Computed values

Crystal & Space group & System & Theory & Remark & Average Fermi velocity [×10⁵ m/s] \\
\hline
CaCdGe & #189 & r2SCAN structure & r²SCAN + spin-orbit coupling & its Fermi surface is small, so slight doping could change this greatly & 4.73 \\
BaAg2 & P6/mmm & r2SCAN structure & r²SCAN + spin-orbit coupling & - & 7.64 \\
TiBe & Pm-3m & r2SCAN structure & DFT-HSE06 & it may really have a gap in this method & 4.50 \\
monoclinic cobalt monogermanide & #12 & r2SCAN structure, axes b < c < a & DFT-HSE06 & - & 7.03 \\
YAlSi & #63 & r2SCAN structure, axes a < c < b & DFT-PBEsol & - & 6.81 \\
orthorhombic copper(II) telluride & - & r2SCAN structure, axes a < b < c & LAK & without dispersion, so weakly bound layers or chains may lie too far apart; the lattice has imaginary phonons at 295 K in one or more functionals & 9.28 \\
HfSiSe (hafnium silicon selenide) & #129 & r2SCAN structure & DFT-HSE06 & - & 8.99 \\
K2Ni12As7 & #174 & r2SCAN structure & r²SCAN + spin-orbit coupling & - & 2.63 \\
YCuAs2 & #129 & r2SCAN structure & r²SCAN + spin-orbit coupling & - & 11.7 \\
Na2Au & I4/mcm & r2SCAN structure & DFT-PBEsol & - & 10.7 \\
Hf6NiSb2 & #189 & r2SCAN structure & DFT-HSE06 & - & 5.12 \\
Li2MgIn & #225 & r2SCAN structure & DFT-r2SCAN & - & 10.8 \\